| Formula | Case | Functional | Remark | Result |
|---|---|---|---|---|
| gaseous SiMe3(NC4H8) | name: trimethyl(pyrrolidino)silane | G0W0@ωB97X-D3(BJ)//ωB97X-D3(BJ) | - | EB of occupied level 7 (numbered from the HOMO, degenerate levels grouped) 13.5 eV; EB of occupied level 8 (numbered from the HOMO, degenerate levels grouped) 13.7 eV; EB of occupied level 9 (numbered from the HOMO, degenerate levels grouped) 14.2 eV; EB of occupied level 10 (numbered from the HOMO, degenerate levels grouped) 14.9 eV; EB of occupied level 11 (numbered from the HOMO, degenerate levels grouped) 14.9 eV; EB of occupied level 12 (numbered from the HOMO, degenerate levels grouped) 16.4 eV |
| wurtzite-type ZnS with calcium substituted on 33.3% of the cation sites | no applied stress, one quasirandom Zn32Ca16S48 supercell, single-domain homogeneous reversal by way of the h-BN-type structure | r2SCAN | the same calculation in r2SCAN+rVV10 missed its lab check; real films switch at far lower fields | forward intrinsic coercive field (maximum-slope estimate from the switching path) 18.3 MV/cm; intrinsic coercive field for backward switching, from the steepest slope of the energy path 18.7 MV/cm |